Calculated properties

formula	case	method	remark	formation energy (reference species: H<sub>2</sub>O(g), H<sub>2</sub>(g)) [eV]	change in adsorbate binding energy from the clean surface (positive = weakened, negative = strengthened) [eV]
additional O adatom on Ru(0001) already carrying 7.9 O atoms/nm²	supercell area of 1.02 nm²	optB88-vdW//rev-vdW-DF2	the same calculation in rev-vdW-DF2 missed its lab check on clean surfaces	0.26	0.95